Calculated properties

DFT-LDA predicts that the (112̄0) facet of NiAgCu₂ (space group R3̄m, rhombohedral) (6.6-Å-thick slab) has a work function φ of 4.45 eV.
DFT (r2SCAN) predicts that the (101) facet of CoPt₄Ni (space group P4/mmm, tetragonal) (10.5-Å-thick slab) has a work function φ of 4.91 eV.
rVV10 predicts that an isolated sheet of FePd₂O₆ (space group P3̄1m, trigonal) (2L) (remark: doubtful) has a work function φ of 7.12 eV.
r²SCAN+SOC gives the (001) facet of CaRhSn₂ (space group Cmcm, orthorhombic) (3.7-Å-thick slab) a work function φ of 4.33 eV.
hybrid DFT (HSE06) predicts that the (001) facet of Pd₃CuZn (space group Cmcm, orthorhombic) (4.0-Å-thick slab) has a work function φ of 4.97 eV.
hybrid DFT (HSE06) gives the (10-10) surface of YbZnSn (space group P63mc) (11.9 Å film) a work function φ of 4.38 eV.
hybrid DFT (HSE06) predicts that the (112̄0) facet of ScAu₂Zn₂Ga (space group P3̄m1, trigonal) (8.9-Å-thick slab) has a work function φ of 4.22 eV.
DFT (r2SCAN) predicts that the (100) facet of Mg₄CuZn (space group I422, tetragonal) (16.4-Å-thick slab) has a work function φ of 3.53 eV.
DFT (PBEsol) predicts that the (100) facet of Ag₂CuSbSe₄ (space group I4̄2m, tetragonal) (5.7-Å-thick slab) has a work function φ of 4.98 eV.
DFT (r2SCAN) predicts that the (010) facet of IrIn₃ (space group Pnma, orthorhombic) (12.5-Å-thick slab) has a work function φ of 3.98 eV.
HISS+SOC predicts that the (110) facet of MgHfNiZn (space group F4̄3m, cubic) (4.4-Å-thick slab) has a work function φ of 4.10 eV.
HSE03 gives the (100) facet of chromium diphosphide (space group C2/m, monoclinic) (10.6-Å-thick slab) a work function φ of 4.66 eV.
hybrid DFT (HSE06) predicts that the (101) facet of V₃B₂ (space group P4/mbm, tetragonal) (9.2-Å-thick slab) has a work function φ of 3.80 eV.
DFT (r2SCAN) gives an isolated sheet of ordered Ge₀.₄Si₀.₆C (space group Imm2, orthorhombic) (1 ML) (remark: doubtful) a work function φ of 4.67 eV.
GAM gives the (110) facet of Ta₈Nb₃ (space group C2/m, monoclinic) (13.3-Å-thick slab) a work function φ of 3.98 eV.
DFT (r2SCAN) gives the (110) facet of Ti₂TaMn (space group P4/mmm, tetragonal) (16.8-Å-thick slab) a work function φ of 4.51 eV.
HSE12s predicts that the (110) facet of Zr₃NbCu₂ (space group P4/mmm, tetragonal) (9.3-Å-thick slab) has a work function φ of 3.83 eV.
DFT (PBEsol) gives the (010) surface of Sc5ZrP6 (space group C2/m) (11.1 Å film) a work function φ of 4.01 eV.
optB86b-vdW gives the (0001) facet of TaNi₃ (space group P6₃/mmc, hexagonal) (8.5-Å-thick slab) a work function φ of 5.05 eV.
hybrid DFT (HSE06) predicts that a (11-20) film of SrIrNiZn (about 8 Å thick, with Pt for the outermost Ir) has a work function φ of 3.65 eV.
SG4 gives the (100) surface of InAlSe2 (space group I4/mcm) (12.2 Å film) a work function φ of 4.86 eV.
SCAN+rVV10 predicts that the (110) surface of Cu8As (space group I4/mmm) (10.8 Å film) has a work function φ of 4.70 eV.
WC gives the (100) facet of V₅Au (space group Cmmm, orthorhombic) (8.7-Å-thick slab) a work function φ of 4.55 eV.
DFT (PBEsol) predicts that the (110) facet of TaWMoSi₆ (space group I4mm, tetragonal) (9.1-Å-thick slab) has a work function φ of 4.32 eV.